HSE06 on r2SCAN geometries predicts that the nearest metal to an H on metal at an O vacancy holding two H (charge +2) in a-InGaZnO4 cooled at a rate of 3 × 10¹² K/s (remark: such values missed their lab check; a learned potential made the glass; some sites include a lasting rearrangement of the glass) has a size of the quadrupole coupling C_Q of ⁷¹Ga (mean over 5 sites where that is Ga) of 15.6 MHz, a size of the quadrupole coupling C_Q of ⁷¹Ga (lowest of 5 sites where that is Ga) of 8.4 MHz, a size of the quadrupole coupling C_Q of ⁷¹Ga (highest of 5 sites where that is Ga) of 25.0 MHz and a scatter (1σ) of the size of the quadrupole coupling C_Q of ⁷¹Ga (over 5 sites where that is Ga) of 6.0 MHz.
LAK on r2SCAN geometries gives a metal with a share of the trapped electrons at an O vacancy (charge 0) in amorphous In-Ga-Zn oxide (In:Ga:Zn = 1:3:2) (remark: such values missed their lab check; a learned potential made the glass) a size of the quadrupole coupling C_Q of ⁷¹Ga (highest of 23 sites where that is Ga) of 29.7 MHz and a scatter (1σ) of the size of the quadrupole coupling C_Q of ⁷¹Ga (over 23 sites where that is Ga) of 6.6 MHz.
HSE06 on r2SCAN geometries predicts that the metal atom (of those within 4 Å) whose 1s level changes most at interstitial H (charge +1) in non-crystalline In-Ga oxide of metal composition In:Ga = 1:1 (remark: such values missed their lab check; a learned potential made the glass; some sites include a lasting rearrangement of the glass) has a size of the quadrupole coupling C_Q of ⁷¹Ga (mean over 6 sites where that is Ga) of 17.5 MHz, a size of the quadrupole coupling C_Q of ⁷¹Ga (lowest of 6 sites where that is Ga) of 7.3 MHz, a size of the quadrupole coupling C_Q of ⁷¹Ga (highest of 6 sites where that is Ga) of 30.9 MHz and a scatter (1σ) of the size of the quadrupole coupling C_Q of ⁷¹Ga (over 6 sites where that is Ga) of 9.2 MHz.
r2SCAN gives the metal atom (of those within 4 Å) whose 1s level changes most at an O vacancy (charge +2) in amorphous Ga-Zn oxide (Ga:Zn = 5:1) (remark: such values missed their lab check; a learned potential made the glass; some sites include a lasting rearrangement of the glass) a size of the quadrupole coupling C_Q of ⁷¹Ga (mean over 7 sites where that is Ga) of 32.1 MHz, a size of the quadrupole coupling C_Q of ⁷¹Ga (lowest of 7 sites where that is Ga) of 20.8 MHz, a size of the quadrupole coupling C_Q of ⁷¹Ga (highest of 7 sites where that is Ga) of 59.1 MHz and a scatter (1σ) of the size of the quadrupole coupling C_Q of ⁷¹Ga (over 7 sites where that is Ga) of 13.7 MHz.